triclinic Cu3BeI5 (P1, #1) by HSE06 hybrid DFT => theoretical smallest valence-to-conduction band separation at the same k-point 3.59 eV
monoclinic Cs2CuBeF6 (P21/m, #11) by r2SCAN meta-GGA => formation energy -2.86 eV/atom
orthorhombic BaYCuTe3 (Cmcm, #63) by HSEsol => theoretical smallest valence-to-conduction band separation at the same k-point 1.40 eV, theoretical band gap with SOC 0.79 eV, crystal density 6.15 g/cm3, E_compound − E_competing phases -41 meV/atom
PNH3Cl3 (P21/m), no spin by r2SCAN+D4 => crystal density 1.77 g/cm3
rhombohedral ordered Mg0.25Cd0.75CO3 (R-3, #148) by r2SCAN meta-GGA => formation energy -1.69 eV/atom
elpasolite Rb2KGaF6 by HSE06 hybrid DFT => theoretical energy gap 8.43 eV
hexagonal Li2O2 (P63/mmc) by r2SCAN meta-GGA => shear modulus of elasticity 57.4 GPa, Young modulus 139 GPa
rhombohedral KNbV2O8 (R-3, #148), without spin polarization by r2SCAN meta-GGA => theoretical energy gap 3.16 eV
Mn2FeAsO8 (Cmmm) by r2SCAN+U => crystal density 5.37 g/cm3, E_compound − E_competing phases 22 meV/atom
tetragonal Mn2IrPt (P4/mmm, #123) by r2SCAN meta-GGA => crystal density 14.59 g/cm3, E_compound − E_competing phases 48 meV/atom, cohesive energy E_c 5.38 eV/atom, DOS at the Fermi level 0.78 per eV per atom
monoclinic Na2Ni3MnO8 (C2/m, #12) by r2SCAN meta-GGA => average volume per atom 11.1 Å³/atom
Cs2CrSnCl6 (C2/c) by r2SCAN+U+rVV10 => largest local moment 3.43 μ_B, μ_0M 0.00 T, energy change from FM to the most stable non-FM ordering -2 meV per magnetic atom
monoclinic Cs3NiSiO5 (P21, #4) by r2SCAN+U => theoretical energy gap 1.44 eV
FeCo2B (Pnma) by DFT (PBE) => largest local moment 2.30 μ_B, μ_0M 1.43 T, abs(P(E_F)) 67 %, energy change from FM to the most stable non-FM ordering 90 meV per magnetic atom
monoclinic La3(CN2)4I (P21/m, #11) by r2SCAN+rVV10 => shear modulus of elasticity 21 GPa, Young modulus 54 GPa
tetragonal NaMg2NSe (P4/mmm, #123) by r2SCANh => magnetic moment 0.00 μB/atom
trigonal BaAlGeH (P3m1, #156) by r2SCANh => theoretical energy gap 1.40 eV
rhombohedral Zn4FeScO7 (R3m, #160) by r2SCAN+U => formation energy -2.11 eV/atom
trigonal Tl4MnS3 (P-3m1, #164) by r2SCAN meta-GGA => magnetic moment 0.00 μB/atom
NaF (P63/mmc) by HSE06 hybrid DFT => formation energy -2.77 eV/atom; vs experiment: NaF (villiaumite, Fm-3m): formation enthalpy = -576.6 kJ/mol, or -2.988 eV/atom
CrTiCl8 (F-43m) by DFT (PBE) => average volume per atom 44.2 Å³/atom
orthorhombic Mn(NH2)2 (Ibam, #72) by r2SCAN meta-GGA => largest local moment 3.78 μ_B, μ_0M 0.00 T, energy change from FM to the most stable non-FM ordering -270 meV per magnetic atom
orthorhombic LiEuAs (Pnma, #62) by r2SCAN meta-GGA => average volume per atom 21.9 Å³/atom
orthorhombic ordered Rb1.5Na0.5O (Ibam, #72) by r2SCAN+rVV10 => B_0 30 GPa
ThRhSn (P-62m) by r2SCAN meta-GGA => average volume per atom 22.6 Å³/atom
tetragonal Ga2TeSe2 (I41md, #109) by DFT (PBE) => formation energy -0.52 eV/atom
monoclinic Gd3CuO6 (C2/m, #12) by r2SCAN meta-GGA => largest local moment 6.84 μ_B, μ_0M 0.00 T, energy change from FM to the most stable non-FM ordering -4 meV per magnetic atom
Rb3Cu2Sn2Cl13 (Pmm2) by r2SCAN+rVV10 => magnetic moment 0.00 μB/atom
orthorhombic MnO2 (Pbcn, #60) by PBEsol+U (remark: with a line 88% as strong at 513 cm⁻¹) => phonon frequency with the largest IR intensity 548 cm-1
trigonal ordered Cs0.5Rb0.5BeVO4 (P-3m1, #164) by r2SCAN+rVV10 => shear modulus of elasticity 23 GPa, Young modulus 61 GPa
MnVF6 (R-3) by r2SCANh => formation energy -3.18 eV/atom
monoclinic Cu7Mn3O10 (C2/m, #12) by r2SCAN meta-GGA => largest local moment 3.47 μ_B, μ_0M 0.36 T, abs(P(E_F)) 67 %, energy change from FM to the most stable non-FM ordering 22.4 meV per magnetic atom